Within DD-PBE0 on HSE06 geometries, C on O's site next to Ti on Zr's site in monoclinic ZrO2 in P21/c (charge +1, spin 1/2, on the O site with 3 Zr at a mean 2.09 Å, about C1 symmetry, nucleus: O with 3 Zr at 2.04 to 2.15 Å, 2.85 Å from the atom with the most spin) (remark: this charge is never the stable one) is found to have an isotropic ¹⁷O hyperfine coupling a of -13.8 MHz, an axial ¹⁷O hyperfine coupling b (A∥ = a + 2b) of -4.38 MHz, a quadrupole coupling eQVzz/h of ¹⁷O of 0.67 MHz and a net spin on the atom (in its Voronoi cell) of 0.033 electrons.